First-principles data

Formula; Space group; System; Functional; Electron work function [eV]
TaPd2Zn; P4/mmm, No. 123; (110) surface, 4.0 Å film; PBEsol; 4.47
Hf2ZnSi; -; thin (010)-oriented layer, about 9 Å thick (on the ordered crystal's own axes), with Ga for the outermost Zn; PBEsol; 4.11
CaPd2NiGa4; R-3m, No. 166; (10-10) surface, 3.6 Å film; HISS; 4.10
LaNiAu2; Cmcm; (110) surface, 11.5 Å film; vdW-DF3-opt2; 4.64